Simulation summary

DFT-PBEsol run on In₂AgNi₃ in I4mm finished: DOS near E_F (about ±0.2 eV) = 0.638 states/eV per atom
DFT-PBEsol run on Ni₄LaNaSi₂ in P-6m2 finished: DOS near E_F (about ±0.2 eV) = 0.691 states/eV per atom